Computed values

We ran DFT (r2SCAN) on an O atom (bonded to 1 In, 1 Ga and 2 Zn; 3.20 Å from the defect) at interstitial H (charge +1; as a hydroxyl; nearest metals Ga at 2.2 Å, Zn at 2.3 Å, Zn at 2.4 Å, In at 3.1 Å and Ga at 3.1 Å) in a-InGaZnO₄ (low density, 4.75 g/cc) (remark: not checked against measurements; a learned potential made the glass; includes a lasting rearrangement of the glass; without the cell's charged background, about 0.2 eV higher per unit of positive charge; with the core hole its sign may differ) and found that its initial-state O 1s binding-energy shift (relative to its element's mean in the defect-free film) is 0.72 eV and its initial-state O 1s binding-energy shift (relative to the same atom without the defect) is 0.14 eV.